DFT results

Rb₂K₂LiAgAs₂ (space group P1̄)
functional: DFT-HSE06
remark: doubtful
harmonic mean of the directional hole effective masses: 3.840 m_0

KGaPo₂ (space group I4/mcm)
functional: TM
harmonic mean of the directional hole effective masses: 0.511 m_0

Mg₂Ge₃O₈ (space group C2/m)
functional: DFT-PBEsol
harmonic mean of the directional hole effective masses: 2.645 m_0

ordered HfS₀.₅Se₁.₅ (space group Pmn2₁), two-dimensional structure, 3 layers
functional: GLLB-SC
harmonic mean of the directional hole effective masses: 0.227 m_0

BeZnSiGeAs₄ (space group C2)
functional: DFT-r2SCAN
harmonic mean of the directional hole effective masses: 0.215 m_0
ΔH_mix relative to BeZnSi₂As₄ (C2) and BeZnGe₂As₄ (C2): 1.239 meV per atom

sodium tin tribromide (NaSnBr₃) (space group Cmc2₁), two-dimensional structure, 1 layer
functional: rVV10
harmonic mean of the directional hole effective masses: 1.014 m_0

RbBaHgBi (space group F4̄3m)
functional: MS-PBEl
harmonic mean of the directional hole effective masses: 0.387 m_0

CaCu₃SiGe₃O₁₂ (space group R3̄)
functional: DFT-PBEsol
remark: doubtful
harmonic mean of the directional hole effective masses: 4.501 m_0